- monoclinic PrH3 (space group C2/m): PBEsol G 35 GPa, elastic modulus (E) 92 GPa
- Mg5B4 (space group P-3m1), compare: mixture: BEEF-vdW energy of formation ΔE_f at the BEEF-vdW level -0.067 eV atom⁻¹, BEEF-vdW ensemble standard deviation of the formation energy 0.074 eV atom⁻¹, ensemble spread of the energy of decomposition into competing phases 5 meV atom⁻¹, proportion of ensemble members predicting it to be more stable than the competing-phase mixture 0.00 %
- tetragonal HgZnAs2 (space group P4_2/m): r2SCAN V/N 27.1 Å³ per atom
- hexagonal TiNb3B8 (20-21) (space group P6/mmm): r2SCAN work function Φ 4.39 eV